r2SCAN+rVV10 predicts that Mn4SnTe2 in I4/mmm has a computed energy gap of 0.66 eV.
r2SCAN predicts that OsN2 in R-3 has a computed energy gap of 0.00 eV.
r2SCAN+rVV10 gives Zr2As2Te in Pnma a computed energy gap of 0.00 eV.
HSE06 gives CuCdAlS3 in Cm a computed energy gap of 1.93 eV.
r2SCAN+U predicts that Cu2CoScO5 in Pc has a computed energy gap of 0.29 eV.
r2SCAN predicts that Ti9N in Cmmm has a computed energy gap of 0.00 eV.
r2SCAN gives TiPtCu2 in P42/mnm a computed energy gap of 0.00 eV.
r2SCAN+rVV10 predicts that CuSe in P21/c has a computed energy gap of 0.00 eV.
HSE06 gives CsTlGe2Te3 in P213 a computed energy gap of 1.71 eV.
HSEsol gives BaSb2Te4 in P21/c a computed energy gap of 0.79 eV.
HSE06 gives Ni3B7O13Br in F-43c a computed energy gap of 4.56 eV.
r2SCAN predicts that V2NiCu in P21/m has a computed energy gap of 0.00 eV.
When NbCo2 (MgCu2 type, Fd-3m) is measured, the band gap is 0 eV (a metal, no gap). vdW-DF-cx gives NbCo2 in Immm a computed energy gap of 0.00 eV.
HSEsol predicts that CsRb5Te3 in Pnma has a computed energy gap of 2.39 eV.
r2SCAN predicts that Fe5N in Pmma has a computed energy gap of 0.00 eV.
HSE06 gives ZrSi2N4 in P-3m1 a computed energy gap of 1.95 eV.
GW (G₀W₀@r2SCAN) gives chalcopyrite ZnGeSb2 (start: r²SCAN) a computed energy gap of 0.45 eV.
HSE06 gives double perovskite Nd2MgIrO6 (remark: 4f levels left out) a computed energy gap of 1.52 eV.
r2SCAN+U predicts that CoAlBO4 in Pnma has a computed energy gap of 3.38 eV.
HSE06 gives Al6Ta2WO9 in P321 a computed energy gap of 0.00 eV.
r2SCAN gives Na6MgSi8 in Pa-3 a computed energy gap of 2.12 eV.
r2SCAN predicts that LaPd2VO6 in P-1 has a computed energy gap of 0.00 eV.
HSE06 gives KBa2SrCrTiRu2O12 in Cmme a computed energy gap of 1.87 eV.
r2SCAN+rVV10 predicts that CoMoSe4 in P3m1 has a computed energy gap of 0.00 eV.
r2SCAN predicts that Rb2GeF6 in P4/mmm has a computed energy gap of 1.81 eV.
HSE06 gives CsK2LiGe2Si2 in Cmcm a computed energy gap of 1.76 eV.
SCAN gives AlAsO4 in Cmmm a computed energy gap of 2.22 eV.
r2SCAN+U gives Ba3MnTa2O9 in P-3m1 a computed energy gap of 2.60 eV.
r2SCAN predicts that V8WGe in P2/m has a computed energy gap of 0.00 eV.
HSE06 predicts that K4Ag4BrF15 in Cm has a computed energy gap of 2.33 eV.
HSE06 predicts that ThAg2P2 in P-3m1 has a computed energy gap of 1.40 eV.
r2SCAN+rVV10 gives InGa3Se6 in P1 a computed energy gap of 1.44 eV.